When an In atom (bonded to 5 O; to 6 O without the defect; 2.73 Å from the defect) at interstitial H (charge +1; as a hydroxyl; nearest metals Ga at 2.5 Å, In at 2.6 Å, In at 2.7 Å, In at 2.9 Å and Ga at 2.9 Å) in InGaZnO4 (amorphous) is calculated with DFT (r2SCAN) (remark: not checked against measurements; a learned potential made the glass; includes a lasting rearrangement of the glass; without the cell's charged background, about 0.2 eV higher per unit of positive charge; with the core hole its sign may differ), the In 1s binding energy shift without final-state effects, relative to the In average in the defect-free film is -0.32 eV and the ΔEB(In 1s, initial state) with respect to the same site in the defect-free cell is -0.26 eV.